DFT results

Q: What does DFT (PBE) give for Cu6CSe [P-6m2] (pressurized to 12 GPa)?
A: The average DOS within approximately ±0.2 eV of the Fermi level is 0.196 states/eV per atom.

Task: estimate the DFT (PBE) result for Ca2RuO4 (dicalcium ruthenate) [I4/mmm].
Answer: average DOS within approximately ±0.2 eV of the Fermi level 0.470 states/eV per atom and near-EF spin polarization 10.25 %

Q: What does DFT (PBE) give for Ni3Pt3FeMn [P-4m2] (-3% equibiaxial strain in (001))?
A: The average DOS within approximately ±0.2 eV of the Fermi level is 0.691 states/eV per atom, the near-EF spin polarization is -25.78 %, the maximum site-projected spin moment is 3.569 μB, the E_strain is 22.54 meV per atom and the mean in-plane stress (negative in compression) is -9.483 GPa.

Q: What does AM05 give for Nb (niobium)?
A: The average DOS within approximately ±0.2 eV of the Fermi level is 1.462 states/eV per atom and the ⟨vF⟩ is 5.797 10⁵ m/s.

Q: What does DFT (r2SCAN) give for MgAu2C2 [P-3m1]?
A: The average DOS within approximately ±0.2 eV of the Fermi level is 0.502 states/eV per atom.

Task: estimate the DFT (r2SCAN) result for L12 NiAu3 (pressurized to 8 GPa) (remark: doubtful).
Answer: average DOS within approximately ±0.2 eV of the Fermi level 0.532 states/eV per atom

Q: What does DFT (PBE) give for PtSnS2Se2 [C2/m]?
A: The average DOS within approximately ±0.2 eV of the Fermi level is 0.054 states/eV per atom.

Task: estimate the PW91 result for Hf2N [P42/mnm] (+2.4% biaxial strain in the (110) plane).
Answer: average DOS within approximately ±0.2 eV of the Fermi level 0.434 states/eV per atom

Task: estimate the r2SCAN+D3(BJ) result for Zn2N [R-3m].
Answer: average DOS within approximately ±0.2 eV of the Fermi level 0.257 states/eV per atom and ⟨vF⟩ 7.309 10⁵ m/s

Task: estimate the DFT (PBEsol) result for PbBi [C2/m] (+0.5% uniaxial strain along [100]).
Answer: average DOS within approximately ±0.2 eV of the Fermi level 0.539 states/eV per atom

Task: estimate the DFT (PBE) result for HgTe [P6422] (remark: doubtful).
Answer: average DOS within approximately ±0.2 eV of the Fermi level 0.051 states/eV per atom

Q: What does DFT-LDA give for WZrHfN3 [P3m1]?
A: The average DOS within approximately ±0.2 eV of the Fermi level is 0.442 states/eV per atom.

Q: What does DFT (PBE) give for NbAlPbLaO6 [F-43m] (pressurized to 20 GPa)?
A: The average DOS within approximately ±0.2 eV of the Fermi level is 0.479 states/eV per atom.

Task: estimate the DFT (PBEsol) result for IrSi2 [Fm-3m] (+1.2% uniaxial strain along [001]).
Answer: average DOS within approximately ±0.2 eV of the Fermi level 0.343 states/eV per atom, ⟨vF⟩ 8.115 10⁵ m/s, E_strain 0.018 meV per atom and σ (uniaxial, tension positive) 0.245 GPa

Q: What does revPBE give for NbTaCSi [R3m] (on the lattice of HfTaCSi)?
A: The average DOS within approximately ±0.2 eV of the Fermi level is 0.685 states/eV per atom and the ⟨vF⟩ is 4.909 10⁵ m/s.

Q: What does DFT-LDA give for Ni4GeSi3 [R3]?
A: The average DOS within approximately ±0.2 eV of the Fermi level is 0.356 states/eV per atom.

Task: estimate the LDA+SOC result for Pt2Ge [P63/mmc] (at 15 GPa).
Answer: average DOS within approximately ±0.2 eV of the Fermi level 0.625 states/eV per atom

Task: estimate the DFT (PBEsol) result for rocksalt zinc sulfide [Fm-3m].
Answer: average DOS within approximately ±0.2 eV of the Fermi level 0.136 states/eV per atom and total energy with respect to the P63mc structure (form 1) 270.6 meV per atom

Q: What does DFT (PBE) give for Sn (tin) [Imma] (-3% equibiaxial strain in (001))?
A: The average DOS within approximately ±0.2 eV of the Fermi level is 0.461 states/eV per atom, the ⟨vF⟩ is 12.56 10⁵ m/s and the mean in-plane stress (negative in compression) is -3.632 GPa.

Q: What does DFT (r2SCAN) give for MoTiPb2O6 [P4/mmm] (at the lattice parameters of Ba2TiMoO6)?
A: The average DOS within approximately ±0.2 eV of the Fermi level is 0.286 states/eV per atom.

Task: estimate the DFT (r2SCAN) result for CuOsYLu [F-43m] (at the lattice parameters of LuYOsAg).
Answer: average DOS within approximately ±0.2 eV of the Fermi level 0.550 states/eV per atom and ⟨vF⟩ 5.678 10⁵ m/s

Q: What does DFT (r2SCAN) give for Ca3Pb [Pm-3m] (+1.6% uniaxial strain along [001]) (remark: doubtful: differences from other cells or methods may come from unequal k-meshes, smearings or other settings)?
A: The average DOS within approximately ±0.2 eV of the Fermi level is 0.146 states/eV per atom, the E_strain is 3.182 meV per atom and the σ (uniaxial, tension positive) is 0.874 GPa.

Task: estimate the LDA (VWN) result for Sc2SeTe2 [R-3m].
Answer: average DOS within approximately ±0.2 eV of the Fermi level 0.134 states/eV per atom

Q: What does DFT (PBE) give for TiVHfO6 [P3m1] (pressurized to 10 GPa)?
A: The average DOS within approximately ±0.2 eV of the Fermi level is 0.278 states/eV per atom, the near-EF spin polarization is 100 % and the maximum site-projected spin moment is 1.013 μB.